Computed values

DFT-LDA predicts that neutral V_Ti in δ-TiN (32-atom supercell) has a DOS near EF (about ±0.4 eV) of 0.410 states/eV per atom.